| compound | symmetry | method | bulk modulus [GPa] |
|---|---|---|---|
| Al₄ZrSiO₁₀ | Amm2 | rigid-ion Morse (force field) | 210 |
| Sn2Ge4Se2TeS3 | Cm | MACE-MPA-0 (machine-learned potential) | 31 |
| ZnCdGa₄O₈ | C2/m | GFN1-xTB (tight binding) | 97 |
| TiMoSb | I4mm | MACE-MPA-0 (machine-learned potential) | 147 |
| Ba3Pd3Zn3AlSi2 | Cm | GGA-PBEsol | 57 |
| Pd₂GaSi | P4/mmm | GGA-PBEsol | 163 |
| Nb5Sn | Cmmm | GGA-PBEsol | 175 |
| Ga₆Se₅S | Cm | HSE06+D3(BJ) | 38 |
| TaNiCu | P6̄m2 | EAM (force field) | 146 |
| CaNi4GeP2 | P4/mmm | GGA-PBEsol | 145 |
| Al₂AsSb | I4̄2d | PET-MAD-S 1.6 (machine-learned potential) | 58 |
| MgCd₃Pd₆Si₂ | R3m | PET-MAD-S 1.6 (machine-learned potential) | 125 |
| Zn2In3 | P-3m1 | HSE06 | 42 |
| Hf3Se4Te2 | C2/m | rVV10 | 31 |
| luzonite-type InGa₃N₄ | - | GGA-PBEsol | 171 |
| Ge₄SSe₂Te | Cmmm | GGA-PBEsol | 64 |
| MgZn₂SeTe₂ | P3m1 | GGA-PBEsol | 48 |
| TlMgAlI₂Br₄ | C2 | GGA-PBEsol | 19 |
| BaSrIr4Ge4 | Cmmm | MACE-MPA-0 (machine-learned potential) | 77 |
| CaMn₂Sn₂ | I4/mmm | PET-OMat-S (machine-learned potential) | 38 |
| Cd₂Hg₂SSeTe₂ | Amm2 | PET-OMAD-S (machine-learned potential) | 46 |
| Mg₄SiGe₃N₈ | P1 | GGA-PBEsol | 160 |
| BaCaAu2Zn2 | P-3m1 | PET-MAD-S 1.6 (machine-learned potential) | 46 |
| LuTlTe2 | R-3m | PET-OMAD-S (machine-learned potential) | 34 |
| K₂Lu₄TaNbO₁₂ | Cm | GGA-PBEsol | 119 |
| BeHg3Te3S | R3m | GGA-PBEsol | 47 |
| AgHg₂AlTe₄ | I4̄2m | PET-OMat-S (machine-learned potential) | 36 |
| Sn₂TeSe₅S | Cm | HSE06+D3(BJ) | 38 |
| MoHf₂C₃ | P3m1 | GGA-PBEsol | 189 |
| SrMgAl₃ | I4̄m2 | PET-MAD-S 1.6 (machine-learned potential) | 46 |
| Ni₂CuIn | P4/mmm | PET-OMat-S (machine-learned potential) | 142 |
| RhCu2 | P-62m | MACE-MPA-0 (machine-learned potential) | 156 |